r2SCAN gives ScPdPtAu [I-4m2] a formation energy from the elements of -0.9 eV per atom.
r2SCAN predicts that CuCo₃Pd₂Se₈ [R3m] has a formation energy from the elements of -0.3 eV per atom.
r2SCAN predicts that LaMgZn₂In [I-4m2] has a formation energy from the elements of -0.4 eV per atom.
r2SCAN+U predicts that RbLiCu₂(SO₄)₂(OH)·H₂O [Cm] has a formation energy from the elements of -1.5 eV per atom.